{"compound": "free pair of neutral technetium and tungsten atoms", "system": "collision: head-on, energy: CM frame, electronic state: lowest found", "method": "scalar-relativistic r²SCAN", "remark": "not checked against measurements; r2SCAN's free Tc atom has a configuration that isn't the lowest in CCSD(T); lacks spin-orbit coupling, which matters here", "minimum internuclear distance at a collision energy of 1 eV [Å]": 1.651, "minimum internuclear distance at a collision energy of 3 eV [Å]": 1.605, "minimum internuclear distance at a collision energy of 10 eV [Å]": 1.502, "minimum internuclear distance at a collision energy of 30 eV [Å]": 1.354, "minimum internuclear distance at a collision energy of 100 eV [Å]": 1.145}
{"compound": "free pair of neutral arsenic and palladium atoms", "system": "collision: head-on, energy: CM frame, electronic state: lowest found", "method": "scalar-relativistic LDA", "remark": "not checked against measurements", "minimum internuclear distance at a collision energy of 1000 eV [Å]": 0.632, "minimum internuclear distance at a collision energy of 3000 eV [Å]": 0.4573}
{"compound": "free pair of neutral zinc and tellurium atoms", "system": "collision: head-on, energy: CM frame, electronic state: lowest found", "method": "scalar-relativistic MP2", "remark": "not checked against measurements", "minimum internuclear distance at a collision energy of 1 eV [Å]": 1.903, "minimum internuclear distance at a collision energy of 3 eV [Å]": 1.791, "minimum internuclear distance at a collision energy of 10 eV [Å]": 1.594, "minimum internuclear distance at a collision energy of 30 eV [Å]": 1.365, "minimum internuclear distance at a collision energy of 100 eV [Å]": 1.104, "minimum internuclear distance at a collision energy of 300 eV [Å]": 0.881}
{"compound": "free pair of neutral scandium and arsenic atoms", "system": "collision: head-on, energy: CM frame, electronic state: lowest found", "method": "scalar-relativistic LDA", "remark": "not checked against measurements", "minimum internuclear distance at a collision energy of 1 eV [Å]": 1.721, "minimum internuclear distance at a collision energy of 3 eV [Å]": 1.656, "minimum internuclear distance at a collision energy of 10 eV [Å]": 1.497, "minimum internuclear distance at a collision energy of 30 eV [Å]": 1.280, "minimum internuclear distance at a collision energy of 100 eV [Å]": 1.015, "minimum internuclear distance at a collision energy of 300 eV [Å]": 0.765}
{"compound": "an isolated pair of neutral In and W atoms", "system": "lowest electronic state found, head-on collision, by centre-of-mass energy", "method": "scalar-relativistic CCSD(T)", "remark": "not checked against measurements; lacks spin-orbit coupling, which matters here; less sure, as one determinant describes the pair poorly", "minimum internuclear distance at a collision energy of 10 eV [Å]": 1.792}
{"compound": "free pair of neutral barium and tungsten atoms", "system": "collision: head-on, energy: CM frame, electronic state: lowest found", "method": "scalar-relativistic LDA", "remark": "not checked against measurements", "minimum internuclear distance at a collision energy of 300 eV [Å]": 1.008, "minimum internuclear distance at a collision energy of 1000 eV [Å]": 0.756, "minimum internuclear distance at a collision energy of 3000 eV [Å]": 0.559}
{"compound": "free pair of neutral palladium and rhenium atoms", "system": "collision: head-on, energy: CM frame, electronic state: lowest found", "method": "scalar-relativistic r²SCAN", "remark": "not checked against measurements; lacks spin-orbit coupling, which matters here", "minimum internuclear distance at a collision energy of 1 eV [Å]": 1.861, "minimum internuclear distance at a collision energy of 3 eV [Å]": 1.784, "minimum internuclear distance at a collision energy of 10 eV [Å]": 1.629, "minimum internuclear distance at a collision energy of 30 eV [Å]": 1.423, "minimum internuclear distance at a collision energy of 100 eV [Å]": 1.180}
{"compound": "free pair of neutral potassium and tantalum atoms", "system": "collision: head-on, energy: CM frame, electronic state: lowest found", "method": "scalar-relativistic MP2", "remark": "not checked against measurements; lacks spin-orbit coupling, which matters here; less sure, as one determinant describes the pair poorly", "minimum internuclear distance at a collision energy of 1 eV [Å]": 2.317, "minimum internuclear distance at a collision energy of 3 eV [Å]": 2.006}
{"compound": "free pair of neutral beryllium and boron atoms", "system": "collision: head-on, energy: CM frame, electronic state: lowest found", "method": "scalar-relativistic Hartree-Fock", "remark": "not checked against measurements", "minimum internuclear distance at a collision energy of 1 eV [Å]": 1.383, "minimum internuclear distance at a collision energy of 3 eV [Å]": 1.253, "minimum internuclear distance at a collision energy of 10 eV [Å]": 1.037, "minimum internuclear distance at a collision energy of 30 eV [Å]": 0.730, "minimum internuclear distance at a collision energy of 100 eV [Å]": 0.4501, "minimum internuclear distance at a collision energy of 300 eV [Å]": 0.2828}
{"compound": "free pair of neutral rhodium and osmium atoms", "system": "collision: head-on, energy: CM frame, electronic state: lowest found", "method": "scalar-relativistic PBE0", "remark": "not checked against measurements", "minimum internuclear distance at a collision energy of 300 eV [Å]": 0.955, "minimum internuclear distance at a collision energy of 1000 eV [Å]": 0.728, "minimum internuclear distance at a collision energy of 3000 eV [Å]": 0.536}
{"compound": "free pair of neutral chlorine and potassium atoms", "system": "collision: head-on, energy: CM frame, electronic state: lowest found", "method": "scalar-relativistic LDA", "remark": "not checked against measurements", "minimum internuclear distance at a collision energy of 1000 eV [Å]": 0.4519, "minimum internuclear distance at a collision energy of 3000 eV [Å]": 0.292}
{"compound": "an isolated pair of neutral V and Br atoms", "system": "lowest electronic state found, head-on collision, by centre-of-mass energy", "method": "scalar-relativistic CCSD(T)", "remark": "not checked against measurements; less sure, as one determinant describes the pair poorly", "minimum internuclear distance at a collision energy of 1 eV [Å]": 1.770, "minimum internuclear distance at a collision energy of 3 eV [Å]": 1.693, "minimum internuclear distance at a collision energy of 10 eV [Å]": 1.527}
{"compound": "free pair of neutral sulfur and argon atoms", "system": "collision: head-on, energy: CM frame, electronic state: lowest found", "method": "scalar-relativistic ωB97M-V", "remark": "not checked against measurements", "minimum internuclear distance at a collision energy of 1000 eV [Å]": 0.4398, "minimum internuclear distance at a collision energy of 3000 eV [Å]": 0.2779}
{"compound": "free pair of neutral chlorine and scandium atoms", "system": "collision: head-on, energy: CM frame, electronic state: lowest found", "method": "scalar-relativistic CCSD(T)", "remark": "not checked against measurements", "minimum internuclear distance at a collision energy of 1 eV [Å]": 1.670, "minimum internuclear distance at a collision energy of 3 eV [Å]": 1.608, "minimum internuclear distance at a collision energy of 10 eV [Å]": 1.458, "minimum internuclear distance at a collision energy of 30 eV [Å]": 1.240, "minimum internuclear distance at a collision energy of 100 eV [Å]": 0.948, "minimum internuclear distance at a collision energy of 300 eV [Å]": 0.711}
{"compound": "an isolated pair of neutral Kr and In atoms", "system": "lowest electronic state found, head-on collision, by centre-of-mass energy", "method": "scalar-relativistic MP2", "remark": "not checked against measurements", "minimum internuclear distance at a collision energy of 1 eV [Å]": 2.512, "minimum internuclear distance at a collision energy of 3 eV [Å]": 2.184, "minimum internuclear distance at a collision energy of 10 eV [Å]": 1.823, "minimum internuclear distance at a collision energy of 30 eV [Å]": 1.507, "minimum internuclear distance at a collision energy of 100 eV [Å]": 1.181, "minimum internuclear distance at a collision energy of 300 eV [Å]": 0.924}
{"compound": "free pair of neutral titanium and krypton atoms", "system": "collision: head-on, energy: CM frame, electronic state: lowest found", "method": "scalar-relativistic LDA", "remark": "not checked against measurements", "minimum internuclear distance at a collision energy of 1000 eV [Å]": 0.552, "minimum internuclear distance at a collision energy of 3000 eV [Å]": 0.3834}